formula	system	functional	remark	result
Si_Ni in a-Ni55W45	mean over sites	RPBE on r²SCAN geometries	not checked against measurements; a learned potential made the glass; only 2 sites gave a value; sites were chosen for an easy hop of the host's atom	impurity–vacancy binding energy with a neighboring V_Ni (positive values mean attraction) 0.09 eV; activation barrier for a jump into an adjacent vacant Ni site 1.08 eV
Be on Ni's site in amorphous Ni60Nb40	mean over sites	PBEsol on r²SCAN geometries	not checked against measurements; a learned potential made the glass; some hops differ from the host atom's; only 2 sites gave a value; sites were chosen for an easy hop of the host's atom	impurity–vacancy binding energy with a neighboring V_Ni (positive values mean attraction) -0.17 eV
Au on Ni's site in amorphous Ni50Ta50	mean over sites	r2SCAN	not checked against measurements; a learned potential made the glass; only 2 sites gave a value; sites were chosen for an easy hop of the host's atom	impurity–vacancy binding energy with a neighboring V_Ni (positive values mean attraction) 0.34 eV; activation barrier for a jump into an adjacent vacant Ni site 1.64 eV
Zn_Ni in a-Ni50Ta50	mean over sites	r2SCAN	not checked against measurements; a learned potential made the glass; only 2 sites gave a value; sites were chosen for an easy hop of the host's atom	impurity–vacancy binding energy with a neighboring V_Ni (positive values mean attraction) -0.10 eV; activation barrier for a jump into an adjacent vacant Ni site 1.46 eV
Zr_Ni in a-Ni50Ta50	mean over sites	r2SCAN	not checked against measurements; a learned potential made the glass; some hops differ from the host atom's; only 1 site gave a value; sites were chosen for an easy hop of the host's atom	impurity–vacancy binding energy with a neighboring V_Ni (positive values mean attraction) 0.03 eV